First-principles data

[r2SCAN meta-GGA] GeNiPt (space group Pmmn), (100) facet, 7.0 Å film: work function φ = 4.85 eV